Calculated properties

According to GFN1-xTB (tight binding), Ga2Al3BAs6 in Cm (+1.2% biaxial strain in the (010) plane) has an E_strain of 2.461 meV atom⁻¹ and an average of the two in-plane principal stresses (tension taken as positive) of 1.572 GPa.